Computed values

With GGA-PBE, we obtain for HfNbCN (R3m) (-1.5% uniaxial strain along [1-100]) a mean atomic volume of 11.5 Å^3/atom.
Calculations on CdGeO$_3$ (R$\bar{3}$) (on the lattice of MnGeO3) with r²SCAN yield a theoretical minimum direct band gap of 3.077 eV.
Calculations on ZrNF (F$\bar{4}$3m) with PET-MAD-S 1.6 (machine-learned potential) yield a mean atomic volume of 11.5 Å^3/atom.
With GGA-PBEsol, we obtain for Li$_3$V$_3$S$_5$Se (Cm) (-0.75% biaxial strain in the (001) plane) a mean atomic volume of 14.7 Å^3/atom.